gas-phase ion-pair formation e⁻ + 1-C4H8 → C2H5⁺ + C2H3⁻ + e⁻, parent molecule: 1-butene by r2SCAN-D4//ωB97X-D3(BJ) (remark: not checked against measurements) → thermodynamic threshold energy at 0 K 11.67 eV
boron nitride (F-43m) by HSE06 (partly with r2SCAN force constants) + 3- and 4-phonon and isotope scattering (remark: not checked against measurements) → mean inverse phonon lifetime at 3 THz and 300 K 5.3 ns⁻¹, mean inverse phonon lifetime at 4 THz and 300 K 7.9 ns⁻¹, mean inverse phonon lifetime at 6 THz and 300 K 16 ns⁻¹, mean inverse phonon lifetime at 8 THz and 300 K 23 ns⁻¹, mean inverse phonon lifetime at 12 THz and 300 K 36 ns⁻¹, mean inverse phonon lifetime at 16 THz and 300 K 65 ns⁻¹
amorphous InZnO_x (In/Zn = 1/3), In atom (bonded to 6 O; to 5 O without the defect; 2.72 Å from the defect) at an O vacancy (charge +2; the missing O was bonded to 2 In and 1 Zn; nearest metals In at 2.3 Å, Zn at 2.3 Å, In at 2.7 Å, Zn at 2.8 Å and Zn at 2.9 Å) by LAK on r2SCAN geometries (remark: such values missed their lab check, which had only other elements; a learned potential made the glass; the sign means little, as η is near 1) → C_Q(¹¹⁵In) 258 MHz
a-SiO2 slab with 4.1 surface OH per nm², reaction O-[C4H12NSi]* + HfCp(NMe2)3 → O-Hf(C5H5)(NMe2)2* + [C4H12NSi]NMe2 (HfCp(NMe2)3 = (cyclopentadienyl)tris(dimethylamido)hafnium) at a full inhibitor layer of bis(dimethylamino)dimethylsilane (bound by SiMe2(NMe2)2 + H* → SiC4H12N* + C2H7N; 2.1 per nm²), less one molecule per cell,, cell footprint 1.45 nm² by ωB97M-V//r2SCAN+rVV10 (remark: not checked against measurements; one patch of a glass that a learned potential made; the reference layer relaxed to a lower form; the slab has a lower form) → apparent barrier (transition state vs. separated reactants) 0.96 eV, ΔE‡ (from the adsorbed state) 1.94 eV, E(adsorbed products) − E(separated reactants) -0.45 eV, ΔEr for non-interacting reactants going to non-interacting products -0.60 eV
hexagonal gallium nitride, complex formed by hydrogen at an interstitial site and a tin dopant on a gallium site, charge 0, Cs symmetry, local vibrational mode: the 3rd highest of 3 by PBEsol at r2SCAN's lattice → vibrational wavenumber in the harmonic approximation using a cell with 72 sites and a single k point 1131 1/cm
electron-impact fragmentation of GeHI gas into the cation GeI⁺ and the atomic anion H⁻ by CCSD(T)//ωB97X-D3(BJ) (remark: not checked against measurements) → thermodynamic threshold energy at 0 K 9.21 eV
InGaZnO4 (amorphous, quench rate = 270 K/ps), O atom (bonded to 1 Ga and 3 Zn; 3.88 Å from the defect) at interstitial H (charge +1; as a hydroxyl; nearest metals Zn at 2.4 Å, In at 2.6 Å, Ga at 2.6 Å, In at 2.8 Å and In at 2.9 Å) by HSE06 on r2SCAN geometries (remark: such values missed their lab check; a learned potential made the glass) → ¹⁷O C_Q -3.30 MHz
aqueous oxidation of the Si-H bond of Si-H at a corner of a ten-atom cage cut from silicon and capped with H, as on a (111) face (a cluster model of silicon) by peracetic acid, oxidation by a one-step mechanism, 1 mol dm⁻³ etchant, 3 explicit water molecules added by ωB97M-V/C-PCM//B3LYP-D4 (remark: this method missed its lab check) → Gibbs free energy of the reactant complex relative to the separated reactants at 25 °C 33.8 kJ/mol, ΔG(separated reactants → product complex) at 25 °C -373.8 kJ/mol
amorphous oxide with a metal composition of In:Ga:Zn = 1:4:1, 12 O atoms (those within 4 Å of the defect) at interstitial H (charge -1; as H on metal; nearest metals Ga at 1.6 Å, Ga at 2.5 Å, In at 2.7 Å, Ga at 2.9 Å and Ga at 3.4 Å) by r²SCAN (remark: not checked against measurements; a learned potential made the glass; usually not the lowest form at this charge; without the cell's charged background, about 0.2 eV higher per unit of positive charge) → mean O 1s ΔBE (initial state, same atoms, defective minus defect-free) -0.14 eV
wurtzite AlN (P63mc), Y on Al's site, in its lowest form at each charge by HSEsol (remark: not checked against measurements) → (1+/0) thermodynamic transition level above the valence band edge 0.08 eV, pressure derivative of the (+1/0) level position above the valence-band maximum 2 meV/GPa, ∂(E_CBM − ε(+1/0))/∂P 41 meV/GPa
molybdenum (Im-3m), 1/2[1-11](110) slip, stretched by 3% perpendicular to the plane, with the work term for that constant stress included by LDA on r2SCAN geometries (remark: not checked against measurements) → unstable stacking fault energy γ_usf with relaxation only normal to the slip plane 1273 mJ/m²
SiGe (F-43m) with In on 6.25% of the Si sites (1.5×10²¹ cm⁻³), ordered alloy, periodic array of neutral dopants, at the undoped r2SCAN lattice, site symmetry -43m by r²SCAN (remark: not checked against measurements) → avg. NN bond length at the In atom 2.552 angstrom, magnitude of the In off-centring from the lattice site 0.00 angstrom, mean NN distance dNN of the replaced atom (undoped host) 2.402 angstrom
gaseous SMe, name: methanethiyl radical by PBE0-D3(BJ)//ωB97X-D3(BJ) (remark: this method's mean absolute error is over its lab check's limit) → adiabatic EA 1.69 eV
aqueous [Mn(NH3)4(H2O)2]³⁺, octahedral, quintet by B3LYP-D4/C-PCM with no outer waters → highest harmonic vibrational frequency 3820 1/cm
AlN, layered hexagonal, buckling suppressed by constraint, cation-site dopants Zn (4.17%) and Si (4.17%), fully relaxed, single Al44Zn2Si2N48 SQS by PBEsol (remark: not checked against measurements) → total energy relative to the wurtzite structure 214.2 meV per formula unit
BaCuSn2 (Cmcm), r2SCAN structure, axes c < a < b by r2SCAN + Boltzmann transport with a constant relaxation time (remark: this method missed its lab check on Hall coefficients for a constant mean free path; so anisotropic that a polycrystal's value can lie far from the mean) → normal Hall coefficient at 295 K (low field along a, negative for n-type conduction) 5.50 ×10⁻¹⁰ m³/C, low-field Hall coefficient R0 for H ∥ b at T = 295 K 0.209 ×10⁻¹⁰ m³/C, low-field ordinary RH (295 K, H ∥ c) -1.00 ×10⁻¹⁰ m³/C, ordinary ⟨RH⟩ (295 K, B → 0, orientation average) 1.57 ×10⁻¹⁰ m³/C
tetragonal zirconia, platinum dopant on a zirconium site by DD-RSH-CAM (remark: spin-orbit coupling matters here, and is left out; less sure for a partly filled d or f shell; an unsure finite-size correction; the carriers may be the host's own; a charge may not be stable) → (6+/5+) thermodynamic transition level above the valence band edge 0.98 eV, (6+/5+) thermodynamic transition level below the conduction band edge 5.69 eV
alpha-phase Al2O3 with a clean exposed (0001) plane, ordered monolayer of the alcohol C4H10O (R-OH → RO* + H*, R = butyl, H* on a surface anion), Γ = 5.11 molecules nm⁻², 1/cell by BEEF-vdW on rev-vdW-DF2 geometries (remark: not checked against measurements) → ΔE_rxn per molecule (vs uncoated surface + gas, negative if favourable) -1.78 eV
reaction Ru(cymene)* → Ru* + cymene* on Ru(0001), cymene: p-cymene by RPBE//rev-vdW-DF2 (remark: this method puts whole depositions too far uphill) → reaction energy with each species adsorbed separately 0.74 eV
a-Si3N4 with 4.3 NH2/nm² and 4.3 NH/nm², reaction C3H7Cl2Si* + H2O → C3H8Cl2OSi + H* at a full inhibitor layer of trichloro(propyl)silane (bound by Si(nPr)Cl3 + H* → SiC3H7Cl2* + HCl; 2.6 per nm²), cell footprint 1.16 nm², gas pressure set to 10 Pa by transition-state theory on optB88-vdW//r2SCAN+rVV10 (remark: r2SCAN+rVV10 missed its lab check on layers' densities and losses; its edge-sharing tetrahedra may be unusually reactive; one patch of a glass that a learned potential made; the slab has a lower form) → Ea for desorption of the gaseous product (Arrhenius, 250 °C) 0.92 eV, log10 k_des (k_des in s⁻¹) for the gaseous product at 250 °C 9.1
polar orthorhombic Hf0.5Zr0.5O2 with Ti substituting for 6.25% of the cations, biaxially strained (-2%) (001) film, single Hf15Zr15Ti2O64 SQS, coherent polarization reversal by exchange of the polar and nonpolar spacer layers by r2SCAN+rVV10 (remark: not checked against measurements) → activation barrier for ferroelectric switching 68.6 meV per formula unit, energy of the switched state referenced to the as-built state, dopants staying on the same sites 0.2 meV per formula unit, half the switched polarization along c 61.4 μC/cm²
the reaction SiH2* → SiH* + H* on Si-terminated PtSi(011) (axes b < a < c) by rev-vdW-DF2 (remark: not checked against measurements) → reaction energy with each species adsorbed separately -0.39 eV
diamond-cubic germanium, gold at an interstitial site, q = +1, no scattering by free electrons or holes by r2SCAN + T-matrix and Boltzmann transport (remark: this method missed its lab check on dopants that give free carriers; rough, as it's largely extrapolated to long waves; rough, as an atom is too loosely held to be harmonic) → phononic thermal conductivity at 300 K with 1 × 10²¹ defects per cubic centimetre 8.71 W/m-K
gas-phase reaction e + NbF5(C2H4) → C2H4⁺ + NbF5 + 2e by r2SCAN-D4//ωB97X-D3(BJ) (remark: not checked against measurements) → thermodynamic threshold energy at 0 K 10.53 eV
one Sn atom on a perfect, vacancy-free 1T-TiS2 ML sheet (freestanding), at the saddle point for penetration through the sheet by r2SCAN+rVV10 → vertical distance from the sheet midplane 1.08 angstrom, electrons lost by Sn according to Bader charge analysis 0.86 e, Hirshfeld atomic spin moment, Sn 0.00 μ_B, total magnetic moment 0 μ_B, shortest Sn-S distance 2.42 angstrom, shortest Sn-Ti distance 2.60 angstrom
aluminum-doped Hf0.5Zr0.5O2, monoclinic P21/c polymorph, 6.25% cation-site substitution, 1.56% of O sites vacant as compensation, fully relaxed, single Hf15Zr15Al2O63 SQS by r2SCAN+rVV10 (remark: not checked against measurements) → mean electronic dielectric constant 4.61
the gas-phase dissociative electron attachment e⁻ + CMe4 → CH2tBu⁻ + H, parent molecule: neopentane by r2SCAN-D4//ωB97X-D3(BJ) (remark: not checked against measurements) → thermodynamic threshold energy at 0 K 4.17 eV
CoH(PF3)2 adsorbed on Si-terminated CoSi2(111) by r2SCAN+rVV10//rev-vdW-DF2 (remark: the same calculation in rev-vdW-DF2 missed its lab check) → formation energy ΔEf with respect to solid cobalt and gaseous HF, PH3 and H2 -5.95 eV
Langmuir–Hinshelwood step H* + TiF4* → TiF3* + HF* over silicon-terminated C49-TiSi2(021) (a < c < b cell) by harmonic transition-state theory on rev-vdW-DF2 (remark: this method missed its lab check on barriers; only an estimate, as no saddle converged) → log10(kf/s⁻¹) at 200 °C, per site at unit coverages -5.7, log10(kf/s⁻¹) at 300 °C, per site at unit coverages -2.4, log10(kf/s⁻¹) at 400 °C, per site at unit coverages -0.1
monoclinic HfO2(-111) after chlorination, carrying 2.3 terminal Cl/nm² and 6.9 bridging Cl/nm², etch step *HfCl2 + *O + HF(g) + HF(g) → *HfCl2-F + *O-H + HF(g) (HF splitting its H-F bond over HfCl2 and O, with a second HF as the proton's relay), at a site where one Hf atom starts bonded to O at 1.98, O at 2.03, O at 2.06, O at 2.17, O at 2.31, Cl at 2.42, Cl at 2.73 Å, 1.31 nm² cell by ωB97M-V//r2SCAN+rVV10 (remark: not checked against measurements; a higher saddle may lie on the way; includes the strain of a crowded layer) → ΔE‡ relative to the adsorbed state 1.42 eV, energy of the transition state relative to the isolated reactants 0.73 eV, reverse barrier from the adsorbed products 0.68 eV
dysprosium-doped ZrO2, monoclinic P21/c polymorph, 6.25% cation-site substitution, 1.56% of O sites vacant as compensation, fully relaxed, single Zr30Dy2O63 SQS by r2SCAN+rVV10 (remark: not checked against measurements) → energy referenced to the polar Pca21 structure -24.9 meV per formula unit
gas-phase reaction AsI3 + H2O → AsI2(OH) + HI by transition-state theory on CCSD(T)//PBE0-D3(BJ) (remark: not checked against measurements; the barrier from the reactants' complex may be much higher) → log10 k_eff (s⁻¹) per molecule at 100 Pa co-reactant pressure and 200 °C -6.3, log10 k_eff (s⁻¹) per molecule at 100 Pa co-reactant pressure and 300 °C -4.7, log10 k_eff (s⁻¹) per molecule at 100 Pa co-reactant pressure and 400 °C -3.6